Calculated properties

According to r²SCAN+SOC, a neutral S vacancy (site 8 of 9) in a sheet of W2Mo3S9Se (30-atom cell, from the pure elements) (remark: doubtful: it includes the strain energy of another functional's geometry) has an E_f of 2.86 eV. According to HSE06, a neutral Cu antisite on the Ga site in Cu9ZnGa2 (#123) (supercell size: 48 atoms, reference: pure elements) (remark: doubtful: it includes the strain energy of another functional's geometry) has an E_f of 0.35 eV.